DFT results

Compound	System	Functional	Remark	Result
Si vacancy near the interface of nitrided SiO2 on the polar faces of 4H-SiC	0.6 Å into the 4H-SiC from interface 1, the Si face, (0001), of 4H-SiC against nitrided SiO2, at a site bonded to 3 C + 1 N	hybrid DFT (HSE06)	one site in one model; one charge is only metastable; this method missed its lab check	-3/-4 trap level above the valence band edge of 4H-SiC 3.50 eV; (-3/-4) level below E_C of 4H-SiC -0.37 eV; E_t − E_v (-3/-4), a-SiO2 6.06 eV; E_C − E_t (-3/-4, a-SiO2) 1.42 eV
interstitial C atom close to the interface between Al2O3 and 4H-SiC(0001)	0.5 Å into the amorphous Al2O3 from interface 2, the C face, (000-1), of 4H-SiC against Al2O3, bonded to 1 C + 3 Si at charge +2, bonded to 2 Al + 1 C + 1 Si at charge -4	DFT (r2SCAN)	one site in one model; one charge is only metastable; the glass itself may hold the carrier; includes a wider rearrangement of the stack; involves a charge that breaks a bond of the interface's own; the defect moves or rebonds away from this site; not converged with the cell's size; the same calculation in HSE06 missed its lab check	-3/-4 trap level above the valence band edge of 4H-SiC 2.77 eV